With r²SCAN, we obtain for a vaterite-type yttrium borate(010) slab (C2/c, monoclinic) a specific surface energy of 0.9 J m⁻².
Calculations on a monoclinic SrPt2Ge2(302) slab (P21/c, monoclinic) with r²SCAN yield a specific surface energy of 0.9 J m⁻².
With GGA-PBEsol, we obtain for the (112) surface of Zr2Rh2GeTe (P-4m2) a specific surface energy of 1.8 J m⁻².
With r²SCAN, we obtain for a triclinic AlCrP2O2N4(100) slab (P-1, triclinic) a specific surface energy of 0.9 J m⁻².
With r²SCAN, we obtain for the (02-21) surface of NaNbO3 (R3c) a specific surface energy of 1.1 J m⁻².
With r²SCAN, we obtain for a rhombohedral Na3In2Hf4N8F(0001) slab (R-3m, rhombohedral) a specific surface energy of 1.0 J m⁻².
With r²SCAN+rVV10, we obtain for a rhombohedral SnPo(01-15) slab (R3m, rhombohedral) a specific surface energy of 0.4 J m⁻².
With r²SCAN, we obtain for a rhombohedral ordered Ga0.5Al0.5N(01-15) slab (R3m, rhombohedral) (remark: may be polar) a specific surface energy of 2.8 J m⁻².
With r²SCAN+rVV10, we obtain for a triclinic Cs4Te2Se3S(101) slab (P1, triclinic) a specific surface energy of 0.3 J m⁻².
Calculations on a cubic NbRhGe(210) slab (F-43m, cubic) with r²SCAN yield a specific surface energy of 2.4 J m⁻².
With r²SCAN, we obtain for an orthorhombic Zr3GeO(132) slab (Cmcm, orthorhombic) a specific surface energy of 1.8 J m⁻².
With r²SCAN, we obtain for a hexagonal LaPd2Cd3(10-10) slab (P6/mmm, hexagonal) a specific surface energy of 0.9 J m⁻².
Calculations on the (11-21) surface of KNi2In9 (P6/mmm) (no spin) with r²SCAN yield a specific surface energy of 0.6 J m⁻².
With r²SCAN, we obtain for a cubic Rb2PbUO6(210) slab (Fm-3m, cubic) (remark: may be polar) a specific surface energy of 0.8 J m⁻².
Calculations on the (118) surface of Nb3W (Cmme) with r²SCAN yield a specific surface energy of 2.5 J m⁻².
Calculations on the (120) surface of Fe2Se3S (Pmn21) (no spin) with r²SCAN+rVV10 yield a specific surface energy of 1.1 J m⁻².
With r²SCAN, we obtain for a trigonal AlGe2Si2As(10-16) slab (P3m1, trigonal) (remark: may be polar) a specific surface energy of 1.3 J m⁻².
Calculations on a tetragonal BaPbTi2O6(110) slab (I4mm, tetragonal) with r²SCAN yield a specific surface energy of 0.9 J m⁻².
Calculations on a tetragonal La2TiIr4Si3(100) slab (P-4m2, tetragonal) with r²SCAN yield a specific surface energy of 1.7 J m⁻².
With r²SCAN, we obtain for an orthorhombic YbMgB24C4(100) slab (Imm2, orthorhombic) a specific surface energy of 2.7 J m⁻².
With r²SCAN, we obtain for an orthorhombic RuRhIrZnGa2Ge2(103) slab (Pnn2, orthorhombic) a specific surface energy of 1.4 J m⁻².
Calculations on a tetragonal LiAgPbSiS4(101) slab (I-4, tetragonal) with r²SCAN+rVV10 yield a specific surface energy of 0.5 J m⁻².
Calculations on the (100) surface of AgSi2P3 (Cmc21) with r²SCAN+rVV10 yield a specific surface energy of 0.9 J m⁻².
Calculations on a cubic TiPt2Zn(211) slab (Fm-3m, cubic) with r²SCAN yield a specific surface energy of 1.6 J m⁻².